Computed values

DFT (PBE) gives ScSiGeNbO8 (I-4m2) an average electron effective mass of 2.25 mₑ.
DFT (PBEsol) gives Ga5Al3P4As4 (R3m) an average electron effective mass of 0.10 mₑ.
mBJ gives AgK2Sb (Cmcm) an average electron effective mass of 0.52 mₑ.
DFT (PBEsol) gives AlInN3Sc (Imm2) an average electron effective mass of 0.52 mₑ.
DFT (PBE) gives Li2HfWO6 (C2) (+1.6% uniaxial strain along [001], other dimensions held) (remark: doubtful) an average electron effective mass of 4.18 mₑ.
SCAN gives BaO3Sn (I4/m) an average electron effective mass of 0.38 mₑ. In the lab, BaO3Sn (Pm-3m) shows an electron mass of 0.4 m_e (film, 298 K, La-doped, epitaxial on (001) SrTiO3, from thermopower vs carrier density).
DFT (PBE) gives Cd3MgS4 (R3m) (uniaxial [0001] strain of +2.4%) (remark: doubtful: the differences between the cells may be largely numerical noise or rounding) an average electron effective mass of 0.17 mₑ.
rSCAN predicts that GeZnO2 (P21/m) has an average electron effective mass of 0.57 mₑ.
r2SCAN+rVV10 gives ClCrP (P3m1) an average electron effective mass of 0.94 mₑ.
PBE+D3(BJ) predicts that PbSSeZn (P3m1) (remark: doubtful: the gap is so narrow that the bands may be inverted) has an average electron effective mass of 0.11 mₑ.
r2SCAN+rVV10 gives CdSnO2 (P4/nmm) (at 0.5 GPa) an average electron effective mass of 0.46 mₑ.
rVV10 gives GaO3Sc (Cm) an average electron effective mass of 0.43 mₑ.
LDA (VWN) predicts that InAl2PAs2 (I-4m2) has an average electron effective mass of 0.09 mₑ.
AM05 predicts that STe2Zn3 (C222) (biaxially strained by +2.4% in the (001) plane) has an average electron effective mass of 0.10 mₑ.
RPBE gives La2O7ScTa (Cmmm) an average electron effective mass of 2.07 mₑ.
DFT (PBEsol) predicts that KO6ScSn2 (Amm2) has an average electron effective mass of 0.23 mₑ.